DFT results

DFT-PBEsol gives Ba2RhPdSn4 in #38 (+3% equibiaxial strain in (100), other strain components zero) (remark: doubtful: the k-mesh, or the interpolation on it, may be too coarse) an electronic DOS in a window of about ±0.2 eV centered on the Fermi energy of 0.481 states/eV per atom. PBEsol+DMFT gives SrCu2O3 in #59 ((010) in-plane biaxial strain of +0.8%) a largest paramagnetic-state d-shell local moment at long times of 0.791 μ_B and a largest unscreened (instantaneous) d-shell local moment of 0.919 μ_B. r2SCAN-L predicts that ZrCu4Ga in #216 has an electronic DOS in a window of about ±0.2 eV centered on the Fermi energy of 0.656 states/eV per atom. SevenNet-0+D3(BJ) (machine-learned potential) predicts that HfPtO4 in #12 has a ΔHf of -1.89 eV/atom. r2SCAN+SOC gives La4Zn2Mg in #166 an electronic DOS in a window of about ±0.2 eV centered on the Fermi energy of 1.075 states/eV per atom. PET-MAD-S 1.6 (machine-learned potential) gives CdZr3O in #63 an atomic volume of 18.2 Å3/atom. DFT-HSE06 gives Mg2Zn2S2TeSe in #6 a calculated density of 3.832 g/cm³, a mean NN distance of 2.455 Å, a cell length a of 6.738 Å, a b lattice parameter of 4.070 Å, a unit cell dimension c of 7.111 Å and a conventional unit-cell parameter β of 90.30 degrees. DFT-PBEsol predicts that TaNb2VN4 in Pmm2 (+1% biaxial strain in the (001) plane) has a strain energy Es of 4.741 meV per atom and a mean in-plane stress (negative in compression) of 7.404 GPa. DFT-HSE06 predicts that La2Pd4GaAl3 in #115 (under uniaxial strain of -2.4% in the [001] direction) has a calculated bandgap energy of 0.00 eV. DFT-r2SCAN gives Fe2GaSi in #123 a total magnetic moment per atom of 0.05 μ_B/atom. PBE0 predicts that ScInAl2N4 in #156 (-3% [0001] uniaxial strain, lateral dimensions fixed) has a calculated direct band gap of 3.803 eV. LAK predicts that PtPd2Al in #123 has an electronic DOS in a window of about ±0.2 eV centered on the Fermi energy of 0.792 states/eV per atom and an average vF of 3.705 10⁵ m/s. DFT-r2SCAN predicts that Fe2Rh5Pt in I4/mmm (+3% biaxial strain in the (001) plane, other dimensions held) has an electronic DOS in a window of about ±0.2 eV centered on the Fermi energy of 0.820 states/eV per atom, a spin polarization near the Fermi level of -8.99 %, a maximum site-projected spin moment of 3.424 μ_B, a strain energy Es of 37.01 meV per atom and a mean in-plane stress (negative in compression) of 13.59 GPa. DFT-PBEsol gives PbSn2Mg2Te5 in I4mm (+2% uniaxial strain along [110]) an atomic volume of 30.3 Å3/atom. rMS-RPBEl gives Hf2TaS5Te in #156 ((0001) in-plane biaxial strain of +1.6%) an electronic DOS in a window of about ±0.2 eV centered on the Fermi energy of 0.372 states/eV per atom. DFT-PBEsol gives Sr3Ta2O8 in #166 (under uniaxial strain of +1% in the [1-100] direction) an electron effective mass m* of 0.42 m0. DFT (LDA) predicts that Ga3NAs2 in #119 ((001) in-plane biaxial strain of -0.8%) has a calculated bandgap energy of 0.00 eV. MS-B86bl gives Ba3ZnAs2O in #123 an electron effective mass m* of 0.50 m0. DFT-HSE06 predicts that Cu2HgSiSeS2Te in #8 (under uniaxial strain of +1% in the [001] direction) has a calculated bandgap energy of 1.17 eV. DFT-r2SCAN predicts that Hg3HfSe2Br6 in #14 (sheared by +3.38% between the [100] and [010] axes) has an electron effective mass m* of 0.48 m0. DFT-r2SCAN gives Cs4Au2PSb in Amm2 a ΔHf of -0.61 eV/atom. AK13 predicts that PbSnMgTe3 in C2 has a median ħω of optical transitions of 2.692 eV. AM05 gives AgCu2GaTe4 in I-42m an electronic DOS in a window of about ±0.2 eV centered on the Fermi energy of 0.619 states/eV per atom. DFT-r2SCAN gives CaAgBi in #186 (pressurized to 6 GPa) (remark: doubtful: the gap is so narrow that the bands may be crossed or inverted) a calculated bandgap energy of 0.03 eV. r2SCAN+D3(BJ) gives NbMoSe4 in #164 (-3% [11-20] uniaxial strain, lateral dimensions fixed) an electronic DOS in a window of about ±0.4 eV centered on the Fermi energy of 0.385 states/eV per atom, a strain energy Es of 11.14 meV per atom and an axial stress under uniaxial loading (tensile positive) of -5.526 GPa. MS2 predicts that Sr3SiS in #221 has a ΔHf of -0.81 eV/atom. PET-OMat-S (machine-learned potential) predicts that TiAg2Pt in #123 (remark: without LO-TO splitting) has a highest-frequency Γ mode without LO–TO splitting of 194 cm⁻¹. PET-OMAD-S (machine-learned potential) gives CsCaBiBr6 in P312 an atomic volume of 41.7 Å3/atom. HSEsol gives LiFeI4 in #10 a maximum site-projected spin moment of 3.900 μ_B. DFT-PBEsol predicts that Pb4Sn2Se5Te in #156 (sheared by +1.2% between the [1-100] and [11-20] axes) has a strain energy Es of 0.407 meV per atom and a shear stress σs of 0.382 GPa. DFT (LDA) gives C5H9Br4Hg2NO2 in P1 (on the lattice of C5H9Cl4Hg2NO2) a direction-averaged hole mass mh (harmonic mean) of 1.380 m0. DFT-HSE06 gives K4WO5 in #79 a calculated direct band gap of 4.781 eV.